DFT (LDA) predicts that thortveitite-type Mn2P2O7 (biaxial ε_∥ = -1%, (100) plane) has a magnetic moment of 0.9 μB per atom.